| Compound | Space group | System | Functional | Result |
|---|---|---|---|---|
| CuS | Fm-3m, No. 225 | - | SCAN | electronic density of states near the Fermi level (within about 0.2 eV) 0.491 states/eV per atom; average electron speed at the Fermi level 7.980 10⁵ m/s |
| MgLi | P4/mmm, No. 123 | - | r2SCAN | electronic density of states near the Fermi level (within about 0.2 eV) 0.385 states/eV per atom; average electron speed at the Fermi level 9.834 10⁵ m/s; Hill shear modulus 17.72 GPa; Hill Young's modulus EH 43.39 GPa; elastic tensor component C44 31.07 GPa; Poisson's ratio (Hill) 0.225 |
| NbSe2 | - | two-dimensional crystal, under an in-plane biaxial strain of -0.5% | r2SCAN | electronic density of states near the Fermi level (within about 0.2 eV) 0.915 states/eV per atom; ΔE vs. the undeformed cell 0.789 meV atom⁻¹; average in-plane stress (tensile positive) -0.664 N/m |
| Fe2CoPd | P4/mmm | +4.5% shear strain between [100] and [001] | r2SCAN | electronic density of states near the Fermi level (within about 0.2 eV) 0.758 states/eV per atom; average electron speed at the Fermi level 3.599 10⁵ m/s; spin polarization near the Fermi level -67.63 %; largest atomic spin magnetic moment 3.161 μB; ΔE vs. the undeformed cell 8.119 meV atom⁻¹; shear stress 4.571 GPa |
| BiSbGa2Te6 | Pm | - | PBE+D3(BJ) | electronic density of states near the Fermi level (within about 0.2 eV) 0.364 states/eV per atom |
| CoCaO2 | P4/mmm, No. 123 | +1% strain applied along the [100] axis | PBEsol | electronic density of states near the Fermi level (within about 0.2 eV) 0.734 states/eV per atom; average electron speed at the Fermi level 2.839 10⁵ m/s; spin polarization near the Fermi level -75.08 %; largest atomic spin magnetic moment 1.775 μB; ΔE vs. the undeformed cell 0.735 meV atom⁻¹; uniaxial normal stress (compression negative) 2.057 GPa |
| Al6CuRh | P-6m2, No. 187 | external pressure of 2.5 GPa | r2SCAN | electronic density of states near the Fermi level (within about 0.2 eV) 0.315 states/eV per atom |
| A15 Nb3Ge | - | - | PBEsol | electronic density of states near the Fermi level (within about 0.2 eV) 1.366 states/eV per atom |
| Zr2Rh | I4/mcm | - | PBEsol | electronic density of states near the Fermi level (within about 0.2 eV) 1.365 states/eV per atom |
| NbTiSr2O6 | P4/mmm, No. 123 | +2.4% strain applied along the [001] axis | PBEsol | electronic density of states near the Fermi level (within about 0.2 eV) 0.194 states/eV per atom; ΔE vs. the undeformed cell 6.364 meV atom⁻¹; uniaxial normal stress (compression negative) 6.728 GPa |
| Ga4As3Bi | Pmm2, No. 25 | - | RPBE | electronic density of states near the Fermi level (within about 0.2 eV) 0.011 states/eV per atom |
| Hg2SSe | R-3m, No. 166 | - | rev-vdW-DF2 | electronic density of states near the Fermi level (within about 0.2 eV) 0.516 states/eV per atom; average electron speed at the Fermi level 5.033 10⁵ m/s |